Computed values

- Zr3NbN4 (space group Imma): r2SCAN crystal density 7.476 g/cm3, mean nearest-neighbour distance 2.246 angstrom, unit cell dimension a 4.542 angstrom, cell parameter along the b axis 4.544 angstrom, length of lattice vector c 18.20 angstrom
- W2S3Se, two-dimensional crystal: optB88-vdW (remark: doubtful) EA 3.65 eV
- Ge2STe (space group Cm), -1% biaxial strain parallel to (001): r2SCAN computed direct band gap 0.746 eV
- HfSi2N4 (space group I-42d): PBE cell volume per atom 10.6 A^3/atom